Simulation summary

Within r2SCAN+D3(BJ), Ca<sub>6</sub>GeO<sub>8</sub> in Fm-3m is found to have a theoretical largest energy gap near the Fermi level of 3.283 eV and a theoretical energy of the lowest unoccupied state relative to the highest occupied state of 3.283 eV.
Zn<sub>6</sub>S<sub>5</sub>Se in C222 was studied in r2SCAN+D4+SOC, where its theoretical largest energy gap near the Fermi level equals 2.393 eV and its theoretical energy of the lowest unoccupied state relative to the highest occupied state equals 2.393 eV.
A bismuth substitutional on cadmium (site 4 of 4) in Cd<sub>6</sub>SeTe<sub>5</sub> in R3 (substituted fraction x = 1/12) was studied in DFT-HSE06, where its theoretical largest energy gap near the Fermi level equals 1.408 eV and its theoretical energy of the lowest unoccupied state relative to the highest occupied state equals 0.000 eV.
Rb substituting for Fr in FrScSe2 in P63/mmc (1 in 8) was studied in DFT-HSE06, where its theoretical largest energy gap near the Fermi level equals 2.243 eV and its theoretical energy of the lowest unoccupied state relative to the highest occupied state equals 2.243 eV.
Within DFT-HSE06, ScCu<sub>4</sub>In<sub>3</sub>O<sub>8</sub> in P2/m is found to have a theoretical largest energy gap near the Fermi level of 1.996 eV and a theoretical energy of the lowest unoccupied state relative to the highest occupied state of 1.996 eV.
A phosphorus substitutional on arsenic in Fr<sub>2</sub>NaAsBr<sub>6</sub> in Fm-3m (substituted fraction x = 1/4) was studied in PBE0, where its theoretical largest energy gap near the Fermi level equals 3.747 eV and its theoretical energy of the lowest unoccupied state relative to the highest occupied state equals 3.747 eV.
Cu2HgGeS3Se in Cm was studied in DFT-r2SCAN, where its theoretical largest energy gap near the Fermi level equals 0.226 eV and its theoretical energy of the lowest unoccupied state relative to the highest occupied state equals 0.226 eV.
A fluorine substitutional on oxygen in MnPbTeO<sub>6</sub> in P312 (5.56% F doping) was studied in HISS (remark: not the ground state), where its theoretical largest energy gap near the Fermi level equals 2.920 eV, its theoretical energy of the lowest unoccupied state relative to the highest occupied state equals 2.920 eV, its net μ<sub>spin</sub> per cell equals 10 Bohr magnetons and its largest local magnetic moment (spin contribution) equals 3.500 Bohr magnetons.
Within DFT-HSE06, Cd<sub>3</sub>ZnSe<sub>4</sub> in Amm2 is found to have a theoretical largest energy gap near the Fermi level of 1.583 eV and a theoretical energy of the lowest unoccupied state relative to the highest occupied state of 1.583 eV.
Neutral interstitial tantalum in TiTa<sub>3</sub>O<sub>6</sub> in R-3 (40 atoms/cell) was studied in DFT-HSE06, where its theoretical largest energy gap near the Fermi level equals 0.738 eV, its theoretical energy of the lowest unoccupied state relative to the highest occupied state equals 0.738 eV, its net μ<sub>spin</sub> per cell equals 1 Bohr magnetons and its largest local magnetic moment (spin contribution) equals 0.671 Bohr magnetons.
Within CAM-B3LYP, a tin substitutional on silicon in cubic calcium metasilicate perovskite (substituted fraction x = 1/8) is found to have a theoretical largest energy gap near the Fermi level of 8.691 eV and a theoretical energy of the lowest unoccupied state relative to the highest occupied state of 8.691 eV.
Within r2SCAN+rVV10, a nickel substitutional on zinc in zinc metagermanate ilmenite (substituted fraction x = 1/8) is found to have a theoretical largest energy gap near the Fermi level of 2.647 eV and a theoretical energy of the lowest unoccupied state relative to the highest occupied state of 2.647 eV.
Neutral interstitial calcium in LiCaSb in Pnma (24 atoms/cell) was studied in DFT-PBEsol, where its theoretical largest energy gap near the Fermi level equals 0.837 eV and its theoretical energy of the lowest unoccupied state relative to the highest occupied state equals 0.000 eV.
La substituting for Ca in CaV2O5 in Pmmn (1 in 4) was studied in SOGGA, where its theoretical largest energy gap near the Fermi level equals 0.302 eV and its theoretical energy of the lowest unoccupied state relative to the highest occupied state equals 0.000 eV.
Within DFT-HSE06, MgPb<sub>3</sub>SnS<sub>5</sub> in Cm is found to have a theoretical largest energy gap near the Fermi level of 0.893 eV and a theoretical energy of the lowest unoccupied state relative to the highest occupied state of 0.893 eV.
A selenium substitutional on phosphorus (site 3 of 10) in SrSi<sub>7</sub>P<sub>10</sub> in P1 (substituted fraction x = 1/20) was studied in r2SCAN+D3(BJ)-ATM, where its theoretical largest energy gap near the Fermi level equals 0.861 eV and its theoretical energy of the lowest unoccupied state relative to the highest occupied state equals 0.000 eV.